Compound & Space group & Method & Formation energy per atom [eV atom⁻¹] \\
\hline
tetragonal HfSiC$_2$ & P$\bar{4}$m2, no. 115 & LAK & -0.1 \\